CsCl-type ruthenium monosilicide, Si-site Cd, 1-in-16 replacement by DFT (r2SCAN) -> density of states within about 0.4 eV of the Fermi energy 0.159 states/eV per atom